Calculated properties

Q: What does DFT (r2SCAN) give for Al1 Fe14 Ge1 (#65) (element: Fe)?
A: The range of the isomer shifts of ⁵⁷Fe's sites is 0.15 mm/s and the quadrupole splitting of ⁵⁷Fe is 1.03 mm/s.

Q: What does r²SCAN+rVV10 give for Ba3Fe2O6 (I4/mmm) (element: Fe)?
A: The range of the isomer shifts of ⁵⁷Fe's sites is 0.00 mm/s and the quadrupole splitting of ⁵⁷Fe is 0.37 mm/s.